DFT results

We ran r2SCAN+D3(BJ)-ATM on Sr2GaP2O8F2 (P21/c, #14) (biaxial ε∥ = -0.75%, (001) plane) and found that its energy relative to the unstrained structure is 0.724 meV per atom and its ⟨σ∥⟩ (tension positive) is -1.225 GPa.

We ran GFN1-xTB (tight binding) on wurtzite InP (P63mc, #186) (biaxial ε∥ = -0.8%, (10-10) plane) and found that its energy relative to the unstrained structure is 1.248 meV per atom and its ⟨σ∥⟩ (tension positive) is -0.931 GPa.

When BaPbHf2O6 (Pmm2, #25) (applied [001]–[010] shear of +2.25%) is calculated with DFT (PBEsol), the energy relative to the unstrained structure is 1.567 meV per atom and the shearing stress is 1.578 GPa.

When Cs4PtO4 (C2/m, #12) (biaxial ε∥ = -3%, (001) plane) is calculated with SevenNet-0 (machine-learned potential), the energy relative to the unstrained structure is 8.339 meV per atom and the ⟨σ∥⟩ (tension positive) is -1.789 GPa.